First-principles data

r2SCAN run on tetragonal La₉Ru₄In₅ (I4/mmm), neutral ruthenium self-interstitial (Ruᵢ), 36-atom simulation cell, with respect to the elemental phases finished: defect formation energy = 0.64 eV
HSE06 run on tetragonal Sc₄Ru₃Co (I4/mmm), neutral hydrogen at an interstitial site (Hᵢ), 32-atom simulation cell, with respect to the elemental phases (remark: doubtful: it includes the strain energy of another functional's geometry) finished: defect formation energy = -0.93 eV
SevenNet-l3i5 (machine-learned potential) run on tetragonal Ta₂Pd₉Ni (P4/mmm), neutral tantalum-on-nickel antisite defect (Ta_Ni), 48-atom simulation cell, with respect to the elemental phases finished: defect formation energy = -1.51 eV
PBEsol run on trigonal Sr₃TiFe₂O₉ (P-3m1), neutral missing strontium atom (v_Sr) (site 1 of 2), 45-atom simulation cell, with respect to the elemental phases finished: defect formation energy = 7.59 eV